Task: estimate the r²SCAN+D3(BJ)-ATM result for a neutral Y interstitial in BiYO2Te (space group I4mm) (25-atom cell, from the pure elements).
Answer: formation enthalpy -0.1 eV

Q: What does r2SCAN meta-GGA give for the neutral As vacancy (V_{As}) in Al3P2As (space group P3m1, trigonal) (24-atom supercell, elemental reference states)?
A: The formation enthalpy is 4.4 eV.

Task: estimate the DFT (PBE) result for the neutral P vacancy (V_{P}) in Mg4P2Se (space group P4/mmm, tetragonal) (28-atom supercell, elemental reference states).
Answer: formation enthalpy 0.1 eV

Q: What does DFT (PBEsol) give for a neutral Sb-on-Te antisite in SbTe2 (space group P-3m1) (27-atom cell, Te-rich) (remark: doubtful)?
A: The formation enthalpy is 0.3 eV.

Task: estimate the DFT (PBE) result for a neutral Al antisite on the In site (Al_{In}) (site 5 of 5) in In5AlN6 (space group P3m1, trigonal) (36-atom supercell, elemental reference states) (remark: doubtful: it includes the strain energy of another functional's geometry).
Answer: formation enthalpy -3.0 eV

Task: estimate the SevenNet-l3i5 (machine-learned potential) result for the neutral O vacancy (V_{O}) (site 2 of 2) in BaZrO3 (barium zirconate) (space group Cmmm, orthorhombic) (+1.2% biaxial (110) strain, 30-atom supercell, elemental reference states).
Answer: formation enthalpy 6.4 eV

Task: estimate the DFT (PBEsol) result for a neutral Li interstitial in NaLiTaNbO6 (space group R3) (40-atom cell, from the pure elements) (remark: doubtful: it includes the strain energy of another functional's geometry).
Answer: formation enthalpy -0.7 eV

Q: What does PET-MAD-S 1.6 (machine-learned potential) give for a neutral Te antisite on the Bi site (Te_{Bi}) in GeBiSbTe4 (space group R3m, rhombohedral) (28-atom supercell, elemental reference states) (remark: doubtful: it includes the strain energy of another functional's geometry)?
A: The formation enthalpy is 1.3 eV.

Q: What does r2SCAN meta-GGA give for the neutral F interstitial (F_{i}) in Bi2GeO5 (space group Cmc21, orthorhombic) (32-atom supercell, elemental reference states)?
A: The formation enthalpy is -0.8 eV.

Q: What does PBE+D3(BJ) give for a neutral Se antisite on the Sb site (Se_{Sb}) (site 3 of 3) in InSb3Se3Te3 (space group P1, triclinic) (30-atom supercell, elemental reference states)?
A: The formation enthalpy is 1.1 eV.

Q: What does BLYP give for a neutral Cu vacancy in PtCuAl4 (space group I422) (24-atom cell, from the pure elements) (remark: doubtful: it includes the strain energy of another functional's geometry)?
A: The formation enthalpy is 0.4 eV.

Q: What does SevenNet-l3i5 (machine-learned potential) give for a neutral Sb antisite on the Bi site (Sb_{Bi}) (next to 4 Se and 2 Te) in a sheet of Bi2InSbTe3Se3 (20-atom supercell, elemental reference states)?
A: The formation enthalpy is 0.3 eV.

Q: What does SevenNet-l3i5 (machine-learned potential) give for a neutral Si antisite on the As site (Si_{As}) in chalcopyrite magnesium silicon arsenide (space group I-42d, tetragonal) (32-atom supercell, elemental reference states)?
A: The formation enthalpy is 1.5 eV.

Task: estimate the PET-MAD-S 1.6 (machine-learned potential) result for the neutral Ru vacancy (V_{Ru}) in CsCl-type TiRu (Ti-rich limit, 32-atom supercell).
Answer: formation enthalpy 0.9 eV

Task: estimate the DFT-LDA result for the neutral O vacancy (V_{O}) (site 3 of 4) in CdMg3O4 (space group Pm, monoclinic) (32-atom supercell, elemental reference states) (remark: doubtful: it includes the strain energy of another functional's geometry).
Answer: formation enthalpy 4.7 eV

Task: estimate the WC result for a neutral O interstitial in HfMoAs2 (space group Imm2) (36-atom cell, from the pure elements) (remark: doubtful: it includes the strain energy of another functional's geometry).
Answer: formation enthalpy -2.4 eV